Calculated properties

[DFT-r2SCAN] ordered Hg0.5Cd1.5Pb (No. 166): total magnetic moment per atom = 0.0 μ_B/atom
[DFT-r2SCAN] RuNi3La4Si4 (No. 115) (remark: the magnetic order is undecided): total magnetic moment per atom = 0.0 μ_B/atom
[DFT-r2SCAN] Cr4SiS8 (No. 216): total magnetic moment per atom = 0.0 μ_B/atom
[DFT-r2SCAN] Sr24Ca7MnO32 (R3m) (remark: the magnetic order is undecided): total magnetic moment per atom = 0.1 μ_B/atom